First-principles data

ordered Sn0.3Si0.7 (I-4m2) / r2SCAN meta-GGA / lattice constant a: 4.057 Å / lattice constant c: 29.14 Å
PtPdSi2 (Pmc21), (010) face, d_slab = 18.2 Å / SevenNet-0 (machine-learned potential) / surface energy: 1.28 J/m²
digallium pentatelluride (Ga2Te5) (I4/m), (100) face, d_slab = 11.8 Å / r2SCAN meta-GGA / mean distance to the nearest neighbour: 2.668 Å / distance between the film's outermost nuclei: 11.03 Å / shortest distance between two atoms: 2.582 Å
Pt2Mo-type VNi2 (Immm), (010) face, d_slab = 7.0 Å / PW91 (remark: doubtful: it includes the strain energy of another functional's geometry) / surface energy: 3.04 J/m²